With DFT (r2SCAN), we obtain for vacancy-mediated iron diffusion in Zr (P6_3/mmc) (substitutional on the Zr site, paired with V_Zr) a magnetic moment of Fe (in the lowest state) of 3.11 μB, a relaxation volume (in the lowest state) of -21.3 Å³ and a shortest Fe-Zr distance (in the lowest state) of 3.06 Å.
With optB86b-vdW on r2SCAN geometries, we obtain for Fe_i diffusion in ZrSi2 (Cmcm) (unit cell chosen so that c < a < b) a magnetic moment of Fe (at the transition state) of 0 μB.